Simulation summary

IrGe4 (P3121), after r2SCAN structural relaxation
functional: LAK + Boltzmann transport with a constant mean free path
remark: the same calculation in r2SCAN missed its lab check; so anisotropic that a polycrystal's value can lie far from the mean
apparent Hall density at T = 295 K based on the magnitude of the average RH: 0.316 ×10²² cm⁻³

Si2CN4 (silicon carbodiimide nitride) (Aea2), Gd substituting for Si (GdSi)
functional: r2SCAN with HSE06 band edges + a polaron self-interaction correction
remark: such peaks were too low in GaN; this method missed its lab check on levels
free-to-bound emission peak (radiative electron capture, initial q = 0): 3.55 eV

neutral F atom interacting with a neutral Al atom in vacuum, lowest electronic state found, relative to the separated-atom limit
functional: scalar-relativistic r2SCAN
remark: not checked against measurements
potential energy of interaction with the atoms 0.35 Å apart: 814.9 eV
potential energy of interaction with the atoms 0.4 Å apart: 573.4 eV
potential energy of interaction with the atoms 0.45 Å apart: 415.0 eV
potential energy of interaction with the atoms 0.5 Å apart: 308.9 eV
potential energy of interaction with the atoms 0.6 Å apart: 185.7 eV
potential energy of interaction with the atoms 0.7 Å apart: 122.2 eV

NH3/Si(100)-(2×1)-Br (one Br bonded to each dimer atom), 0.85 intact molecules per nm²
functional: RPA@PBEsol//r2SCAN+rVV10
remark: not checked against measurements
adsorbate binding energy Eb (more negative = stronger binding): -0.13 eV

bare Mo(110) surface, Si atom (bonded to 2 H and 2 Cl, and to 3 Mo of the surface) of intact adsorbed SiH2Cl2, surface coverage 0.89 nm⁻²
functional: RPBE ΔSCF on r2SCAN+rVV10 geometries
remark: its lab check passed, but had no case like this; at best metastable, as a reacted form is lower
Si 2p3/2 binding energy (referenced to the Fermi level, calibrated to one measured line): 101.00 eV

gas-phase reaction Ti(MeCp)I3 → Ti(MeCp)I2 + I
functional: a collision-limit estimate on ωB97M(2)//PBE0-D3(BJ)
remark: not checked against measurements
maximum possible log10 k∞ at 200 °C, k∞ in s⁻¹: -9.0
maximum possible log10 k∞ at 300 °C, k∞ in s⁻¹: -4.4
maximum possible log10 k∞ at 400 °C, k∞ in s⁻¹: -1.1

the gas-phase oxidative addition Rh(CH2CHCH2)(CO)2 + HI → RhH(CH2CHCH2)I(CO)2
functional: transition-state theory with Eckart tunneling on ωB97M-V//ωB97X-D3(BJ)
remark: this method missed its lab check on rates; part of the path wasn't followed, so the barrier may be higher; overstated, as the saddle lies below the reactants; may be far slower at low pressure
log10 k at 100 °C (high-pressure limit, k in cm³ molecule⁻¹ s⁻¹): -14.4
log10 k at 200 °C (high-pressure limit, k in cm³ molecule⁻¹ s⁻¹): -14.3
log10 k at 300 °C (high-pressure limit, k in cm³ molecule⁻¹ s⁻¹): -14.1
log10 k at 400 °C (high-pressure limit, k in cm³ molecule⁻¹ s⁻¹): -14.0

amorphous InGaZnO4 quenched at 3 K/ps, O atom (bonded to 1 In, 1 Ga and 1 Zn at 1.87 to 2.09 Å), quenched structure 5, no defects
functional: HSE06 on r2SCAN geometries
remark: such values missed their lab check; a learned potential made the glass
electric quadrupole coupling constant C_Q of the O-17 nucleus: 3.04 MHz

HF adsorbate on (021)-oriented C49 TiSi2 terminated by its Si plane (lattice constants a < c < b)
functional: rev-vdW-DF2
remark: this method missed its lab check on binding energies
ΔG of adsorption at 200 °C and a pressure of 10 Pa, harmonic adsorbate model: 0.70 eV
ΔG of adsorption at 300 °C and a pressure of 10 Pa, harmonic adsorbate model: 0.89 eV
ΔG of adsorption at 400 °C and a pressure of 10 Pa, harmonic adsorbate model: 1.08 eV

neutral H atom interacting with a neutral Ga atom in vacuum, lowest-energy electronic solution found
functional: scalar-relativistic r2SCAN
energy of the next electron configuration found above the lowest at 0.25 Å separation: 0.55 eV
energy of the next electron configuration found above the lowest at 0.3 Å separation: 0.61 eV
energy of the next electron configuration found above the lowest at 0.35 Å separation: 0.66 eV
energy of the next electron configuration found above the lowest at 0.4 Å separation: 0.71 eV
energy of the next electron configuration found above the lowest at 0.45 Å separation: 0.63 eV
energy of the next electron configuration found above the lowest at 0.5 Å separation: 0.51 eV

HCOOH adsorbed on bare NiAl(110), coverage 1.08 per nm², intact
functional: rev-vdW-DF2
remark: the same calculation in r2SCAN+rVV10 missed its lab check
adsorbate binding energy Eb (more negative = stronger binding): -0.74 eV

cubic strontium titanate, Fe interstitial (Fe_i)
functional: hybrid DFT (HSE06)
remark: this charge state isn't settled
nearest-neighbour Fe–O distance, charge state +4: 1.80 Å
nearest-neighbour Fe–O distance, charge state +3: 1.80 Å
nearest-neighbour Fe–O distance, charge state +2: 1.88 Å
nearest-neighbour Fe–O distance, charge state +1: 1.96 Å

clean W(110) surface after addition of 4.7 O/nm², recoil ejection of O from the surface, O atom 0.01 Å below the topmost atom, with 3 O-W bonds to the surface, recoil along the outward surface normal, 0.85 nm² cell, 0 K
functional: RPBE on r2SCAN geometries
remark: the same calculation in r2SCAN missed its lab check on differences between elements' cohesive energies
E_removal (neutral O to infinite separation, unrelaxed): 6.92 eV

the reaction CCN* → C2* + N* on Al/Ir-terminated IrAl(110)
functional: RPBE//rev-vdW-DF2
remark: not checked against measurements
reaction energy E_rxn, non-interacting separate adsorbates: 0.38 eV

amorphous HfO2 with 6.7 OH per nm², reaction O-H* + HfCp(NMe2)3 → O-Hf(C5H5)(NMe2)2* + HNMe2 (HfCp(NMe2)3 = (cyclopentadienyl)tris(dimethylamido)hafnium) at a full inhibitor layer of methanethiol (bound by MeSH + OH* → CH3S* + H2O; 3.3 per nm²), 1.19 nm² cell, gas at 10 Pa
functional: transition-state theory on optB88-vdW//r2SCAN+rVV10
remark: not checked against measurements; a spectator ligand has slipped on or left its metal; one patch of a glass that a learned potential made; the top may be a constrained point on the way into the layer; with estimated vibrations
base-10 logarithm of the unimolecular rate constant from the adsorbed state in s⁻¹ at 250 °C: -8.3

dissociative electron attachment to gas-phase WOCl4 yielding O⁻ and WCl4
functional: ωB97M-V//ωB97X-D3(BJ)
remark: not checked against measurements; unsure, as CCSD(T) disagrees
reaction threshold energy from thermochemistry at 0 K: 4.35 eV